{"formula": "Ge7Si5", "sg": "No. 146", "case": "N_Ge center (next to 3 Ge and 1 Si), 7.14% N", "xc": "GFN1-xTB (tight binding)", "computed electronic gap between occupied and empty levels [eV]": 0.000}
{"formula": "Ag2O", "sg": "No. 134", "case": "under -0.8% of biaxial strain in the (001) plane", "xc": "DFT-PBE", "remark": "doubtful: it relaxed to a cell whose proportions differ from the given one's by over 8%", "computed electronic gap between occupied and empty levels [eV]": 0.000}
{"formula": "In4AlAs2Sb3", "sg": "Cm", "case": "neutral In vacancy (site 3 of 4), 30-atom cell", "xc": "DFT-PBE", "computed electronic gap between occupied and empty levels [eV]": 0.000}
{"formula": "tetragonal scheelite KO4I", "case": "Se_I center, 1 in 4", "xc": "DFT-PBE", "computed electronic gap between occupied and empty levels [eV]": 0.142}
{"formula": "alpha-cristobalite SiO2", "sg": "P43212", "case": "neutral Si interstitial, 24-atom cell", "xc": "PBE0@PBE", "computed electronic gap between occupied and empty levels [eV]": 3.576}
{"formula": "graphite (C)", "sg": "P63/mmc", "case": "Li substituting for C (site 1 of 2), 1 in 48", "xc": "PBEsol0", "remark": "doubtful: the moment doesn't fit the electron count, so bands are partly filled on this k-mesh", "computed electronic gap between occupied and empty levels [eV]": 0.000, "M_tot per cell [μ_B]": 1.5, "largest local magnetic moment (spin contribution) [μ_B]": 0.225}
{"formula": "ordered CoGe0.25Si0.75", "sg": "No. 146", "case": "V_Co (q = 0) center (next to 6 Co, 1 Ge and 6 Si), 32-atom cell", "xc": "DFT-PBE", "computed electronic gap between occupied and empty levels [eV]": 0.000}
{"formula": "In2Ga2P3Sb", "sg": "Cmm2", "case": "neutral Ga-on-Sb antisite, 32-atom cell", "xc": "optB88-vdW", "computed electronic gap between occupied and empty levels [eV]": 0.000}
{"formula": "WMoS2Te2", "sg": "P-6m2", "case": "neutral W-on-Te antisite, 24-atom cell", "xc": "DFT-PBE", "computed electronic gap between occupied and empty levels [eV]": 0.000}
{"formula": "In3GaTe2Se2", "sg": "No. 156", "case": "Pb_In center (next to 1 In and 3 Te), 1 in 12", "xc": "hybrid DFT (HSE06)", "computed electronic gap between occupied and empty levels [eV]": 0.000}
{"formula": "TiVP4O14", "sg": "No. 1", "xc": "PBE0", "computed electronic gap between occupied and empty levels [eV]": 3.696, "largest local magnetic moment (spin contribution) [μ_B]": 0.812}
{"formula": "ordered Sn0.25Ge0.375Si0.375", "sg": "No. 156", "case": "Ga_Si center (site 3 of 3), 1 in 12", "xc": "DFT-PBE", "computed electronic gap between occupied and empty levels [eV]": 0.000}
{"formula": "Ge2BiSb3Te8", "sg": "No. 6", "case": "V_Sb (q = 0) center (next to 3 Sb and 3 Te), 28-atom cell", "xc": "AM05", "computed electronic gap between occupied and empty levels [eV]": 0.000}
{"formula": "MgHg2STe2", "sg": "No. 156", "case": "Ga_Mg center, 1 in 4", "xc": "DFT-PBEsol", "computed electronic gap between occupied and empty levels [eV]": 0.000}
{"formula": "WMoO6", "sg": "P4mm", "xc": "DFT-PBEsol", "computed electronic gap between occupied and empty levels [eV]": 0.172}
{"formula": "Ga2Al2As3Sb", "sg": "No. 160", "case": "V_As (q = 0) center (next to 4 Al), 32-atom cell", "xc": "DFT (LDA)", "computed electronic gap between occupied and empty levels [eV]": 0.000}
{"formula": "CuAu-I-type GaSb0.5As0.5", "case": "Zn_Ga center, 1 in 16", "xc": "DFT-PBE", "computed electronic gap between occupied and empty levels [eV]": 0.000}
{"formula": "Pb3S2Se", "sg": "No. 10", "case": "Sb_Se center, 1 in 4", "xc": "DFT-PBE", "computed electronic gap between occupied and empty levels [eV]": 0.000}
{"formula": "Si2CO6", "sg": "No. 5", "case": "N_C center, 1 in 4", "xc": "HSE06@PBE", "computed electronic gap between occupied and empty levels [eV]": 2.788, "largest local magnetic moment (spin contribution) [μ_B]": 0.186}
{"formula": "ordered Ge0.4Si0.6", "sg": "No. 12", "case": "B_Si center (site 2 of 3), 8.33% B", "xc": "DFT-PBE", "computed electronic gap between occupied and empty levels [eV]": 0.000}
{"formula": "Cd6SSe3Te2", "sg": "No. 156", "case": "P_Te center (site 2 of 2), 1 in 6", "xc": "AM05", "computed electronic gap between occupied and empty levels [eV]": 0.000}
{"formula": "Ga3AlAs3Sb", "sg": "No. 25", "case": "Si_As center (site 1 of 3), 1 in 12", "xc": "DFT (LDA)", "computed electronic gap between occupied and empty levels [eV]": 0.000}
{"formula": "ordered Ge1.5Si1.5N4", "sg": "No. 146", "case": "V_N (q = 0) center (next to 1 Ge and 2 Si), 28-atom cell", "xc": "LAK", "computed electronic gap between occupied and empty levels [eV]": 1.226}
{"formula": "PdCu2O4", "sg": "No. 15", "xc": "r2SCAN+D3(BJ)-ATM", "computed electronic gap between occupied and empty levels [eV]": 0.000}